Calculated properties

According to HSE, a Ge–B defect pair (Ge$_{\mathrm{Si}}$–B$_{\mathrm{C}}$) in 4H-SiC (4H polytype, charge +1, spin 1, on the hexagonal site of Si and the quasi-cubic site of C, about C1 symmetry, nucleus: Si with 3 C at 1.87 to 1.89 Å and 1 B at 1.99 Å, 1.99 Å from the atom with the most spin) (remark: the ground state is unsure) has a net unpaired spin inside the atomic Voronoi polyhedron of 0.084 electrons, a local s-channel spin population (PAW-sphere projection) of -0.001 electrons, a p contribution to the site's PAW-sphere spin magnetisation of 0.045 electrons and a d contribution to the site's PAW-sphere spin magnetisation of 0.020 electrons.

At the HSE level, a N–Ta defect pair (N$_{\mathrm{i}}$–Ta$_{\mathrm{Hf}}$) in monoclinic HfO$_2$ (charge -3, spin 1/2, about C1 symmetry, nucleus: Hf with 7 O at 2.06 to 2.20 Å, 3.38 Å from the atom with the most spin) shows a net unpaired spin inside the atomic Voronoi polyhedron of 0.012 electrons and a d contribution to the site's PAW-sphere spin magnetisation of 0.010 electrons.

At the PBEsol on HSE06 geometries level, Cr on Hf's site in HfZrO4 in Pc (polar orthorhombic phase, Hf and Zr in alternate (001) planes, charge 0, spin 1, about C1 symmetry, nucleus: Zr with 7 O at 2.04 to 2.33 Å, 3.34 Å from the atom with the most spin) shows a net unpaired spin inside the atomic Voronoi polyhedron of 0.006 electrons.